Computed values

Crystal; Case; Theory; Remark; Result
decomposition of surface-bound CCHCHCO to surface-bound CCHCHC and O on Rh(111) already carrying 6.0 O adatoms per nm²; slab area 1.01 × 10⁻¹⁴ cm² per cell; RPBE//rev-vdW-DF2; "not checked against measurements; the layer rearranges into a higher form than its reference, and a lower one may exist"; ΔE_r (each adsorbed species calculated separately) 1.04 eV
hydroxylated monoclinic ZrO2(-111) with 4.5 bridging OH nm⁻²; "reaction O-H* + Hf(NMe2)4 → O-Hf(NMe2)3* + HNMe2 (Hf(NMe2)4 = tetrakis(dimethylamido)hafnium) at a full inhibitor layer of butylphosphonic acid (bound by BuPO3H2 + OH* → PC4H10O3* + H2O; 4.5 per nm²), less one molecule per cell,, 1.33 nm² of surface per supercell"; r2SCAN+rVV10; "not checked against measurements; the reference layer relaxed to a lower form; the separated products may be too high"; reaction energy from the separated reactants to the separated products 0.66 eV
amorphous SiO2 film surface with an areal OH density of 4.1/nm²; "reaction O-H* + Hf(NMe2)4 → O-Hf(NMe2)3* + HNMe2 (Hf(NMe2)4 = tetrakis(dimethylamido)hafnium) at a full inhibitor layer of butyl(dimethylamino)dimethylsilane (bound by SiMe2(nBu)(NMe2) + H* → SiC6H15* + C2H7N; 2.1 per nm²), 1.45 nm² of surface per supercell"; HSE06-D3(BJ)//r2SCAN+rVV10; "not checked against measurements; one patch of a glass that a learned potential made; the slab has a lower form"; "reaction energy from the separated reactants to the adsorbed products -0.95 eV; reaction energy from the separated reactants to the separated products -0.62 eV"
MgSiO3 glass; reaction Si-O + NH3 → Si-NH2 + H-O of one molecule with one Si-O bond, at one 1.56 Å bond picked for a low transition state and for a low product, with the attacked Si bonded to 4 O, and the leaving O to 1 Si and 1 Mg at an angle of 135° to the bond; r2SCAN+rVV10; "this method missed its lab check on reaction energies; a learned potential made the glass; other bonds change too; the search is unsure in glasses with a metal; the attacked bond doesn't fully break"; energy of reaction from the separated gas molecule and glass, negative when energetically favored -0.15 eV
reaction chain-C6* → CCCC* + C2* on Si-terminated MnP-type RhSi(011) (axes b < a < c); chain-C6: a chain of bare carbon atoms; RPBE//rev-vdW-DF2; not checked against measurements; ΔE_r (each adsorbed species calculated separately) 0.68 eV
Hf2Si2O5N2 glass; reaction Hf-O + HF → Hf-F + H-O of one molecule with one Hf-O bond, search over bonds of this kind, lowest result; PBE0-D3(BJ) on r2SCAN+rVV10 geometries; "the same calculation in r2SCAN+rVV10 missed its lab check on reaction energies; a learned potential made the glass; the search is unsure in glasses with a metal; the attacked bond doesn't fully break"; energy of reaction from the separated gas molecule and glass, negative when energetically favored -2.46 eV
clean Si(001) 2×1; "reaction AsH3(g) → AsH2* + H* (dissociative adsorption; AsH2 goes to the Si atom and H to the Ge atom) at neighbouring atoms of two dimers in one row (bare Si and bare Ge), slab model with a 2.36 nm² lateral cell"; RPBE//r2SCAN+rVV10; "not checked against measurements; a state with two lone dangling bonds may have a lower, spin-polarized form"; E(product) − E(separated reactants) -1.06 eV
CH3OH* + Cl* → CH3O* + HCl* step on the (111) surface of Ni; -; rev-vdW-DF2; not checked against measurements; ΔE_r (each adsorbed species calculated separately) 1.10 eV
CH3OH* + Cl* → CH3O* + HCl* step on the (110) surface of W; -; rev-vdW-DF2; not checked against measurements; ΔE_r (each adsorbed species calculated separately) 0.89 eV
reaction PF3(a) → PF2(a) + F(a) on δ-Ni2Si(100), Ni termination, b < a < c axis convention; -; rev-vdW-DF2; not checked against measurements; ΔE_r (each adsorbed species calculated separately) -0.07 eV
decomposition of adsorbed CNH2 to adsorbed NH2 and adsorbed atomic carbon on Si-terminated TaSi2(10-12); -; r2SCAN+rVV10//rev-vdW-DF2; "not checked against measurements; the surface itself rearranges"; ΔE_r (each adsorbed species calculated separately) -0.60 eV
the reaction SiBr2Cl* → SiBrCl* + Br* on Si-terminated C49-TiSi2(021) (axes a < c < b); -; r2SCAN+rVV10//rev-vdW-DF2; not checked against measurements; ΔE_r (each adsorbed species calculated separately) -0.81 eV
the reaction Ta(NH)F* → TaNF* + H* on N-terminated ε-TaN(10-11); -; r2SCAN+rVV10//rev-vdW-DF2; this method puts whole depositions too far uphill; ΔE_r (each adsorbed species calculated separately) -0.78 eV
pristine Ru(0001); "reaction CHO2* + H2O → HCOOH + OH* at a full inhibitor layer of HCOOH (bound by HCOOH → CHO2* + ½ H2; 7.6 per nm²), 1.57 nm² of surface per supercell"; rev-vdW-DF2//r2SCAN+rVV10; "r2SCAN+rVV10 missed its lab check on layers' densities and losses; other bonds change too"; "reaction energy from the separated reactants to the adsorbed products -0.19 eV; reaction energy from the separated reactants to the separated products 0.71 eV; energy cost of desorbing the volatile by-product 0.89 eV"
CH3CCHCCH2* → CH3CCHCCH* + H* on Al/Ir-terminated IrAl(110); -; RPBE//rev-vdW-DF2; not checked against measurements; ΔE_r (each adsorbed species calculated separately) -0.24 eV
reaction Ni(CH3NC(CH3)NCH2)(Me-amd)* → Ni(Me-amd)* + CH3NC(CH3)NCH2* on Al/Ni-terminated NiAl(110); Me-amd: N,N'-dimethylacetamidinate; r2SCAN+rVV10//rev-vdW-DF2; this method puts whole depositions too far uphill; ΔE_r (each adsorbed species calculated separately) 0.03 eV
surface reaction NO(ads) → N(ads) + O(ads) on Si-terminated Mo3Si(110); -; optB88-vdW//rev-vdW-DF2; not checked against measurements; ΔE_r (each adsorbed species calculated separately) -2.15 eV
amorphous Al2O3 film surface with an areal OH density of 7.2/nm²; "reaction [C6H6N]* + MoOF4 → F* + [C6H6N]MoOF3 at a full inhibitor layer of aniline (bound by aniline + OH* → C6H6N* + H2O; 4.5 per nm²), less one molecule per cell,, 1.11 nm² of surface per supercell"; rev-vdW-DF2//r2SCAN+rVV10; "not checked against measurements; one patch of a glass that a learned potential made; the slab has a lower form"; reaction energy from the separated reactants to the separated products -0.29 eV
reaction of adsorbed EtCp with adsorbed O to form cyclo[C(CHCH3)CHCHCHCH]* and OH* on the Co(0001) surface; -; r2SCAN+rVV10//rev-vdW-DF2; not checked against measurements; ΔE_r (each adsorbed species calculated separately) 0.02 eV
decomposition of surface-bound HCOOH to surface-bound CHOH and O on Mo(110) already carrying 10.7 O adatoms per nm²; slab area 1.12 × 10⁻¹⁴ cm² per cell; optB88-vdW//rev-vdW-DF2; "not checked against measurements; the layer rearranges into a lower form than its reference; the layer has a lower arrangement that the search missed"; ΔE_r (each adsorbed species calculated separately) -0.91 eV
fluorinated β-Ga2O3(010) with 11.6 F/nm²; "ligand transfer F* + AlCl(CH3)2 → CH3* + AlFCl(CH3), which hands CH3 to a top Ga atom (originally bonded to 3 F and 2 O; already with 1 CH3 in place of as many F), periodic surface cell, 1.37 nm² in area"; ωB97M-V//r2SCAN+rVV10; "not checked against measurements; the ligand ends on another atom; the surface is metastable, as it has a lower form"; reaction energy from the separated reactants to the separated products -1.30 eV
reaction Mo((CH3)3CN)* → Mo(CH3C(CH2)(CH3)N)* + H* on Mo/Si-terminated tetragonal MoSi2(110); -; r2SCAN+rVV10//rev-vdW-DF2; this method puts whole depositions too far uphill; ΔE_r (each adsorbed species calculated separately) 0.24 eV
H2_ads + Cl_ads -> HCl_ads + H_ads on NiSi(111) (mixed Ni/Si-terminated); -; optB88-vdW//rev-vdW-DF2; not checked against measurements; ΔE_r (each adsorbed species calculated separately) 0.78 eV
the reaction CCHC* → CHC* + C* on Si-terminated HfSi(210) (axes b < c < a); -; r2SCAN+rVV10//rev-vdW-DF2; "not checked against measurements; the surface itself rearranges"; ΔE_r (each adsorbed species calculated separately) 1.14 eV